Cs2Hg2Br2ICl3 (Pm) by HSE06 (remark: doubtful: it relaxed to a cell whose proportions differ from the given one's by over 8%) => mixing energy relative to CsHgBrI$_2$ and CsHgBrCl$_2$ in the P21/m structure 1.725 meV/atom